{"compound": "Σ75 (7-51)[11-2] symmetric tilt grain boundary in diamond-cubic Si", "method": "DFT-r2SCAN", "shortest Si-Si distance [Å]": 2.31}